DFT results

Within HSE06 (partly with r2SCAN force constants) + T-matrix, a Mn atom occupying a Ga lattice site in β-Ga2O3 (C2/m) (octahedral Ga site, charge +1, 3 unpaired electrons) (remark: not checked against measurements; the defect's scattering is probably a little low; a charged defect's resonance can depend on the cell's size; leaves out scattering by the defect's spin or reorientation) is found to have a lowest phonon scattering resonance frequency (sharp or broad) from phase-shift analysis of 7.7 THz.
SiF4 adsorbed on Ge(100)-(2×1), with one OH and one H on each dimer, and every OH on the same side of the row (coverage 0.78 per nm², intact) was studied in RPBE-D3//r2SCAN+rVV10 (remark: not checked against measurements), where its ΔE_ads (negative means binding) equals -0.31 eV.